First-principles data

Crystal, Symmetry, Theory, Net magnetic moment [μB per atom]
MnOsIrSn, "F-43m, No. 216", r2SCAN meta-GGA, 0.00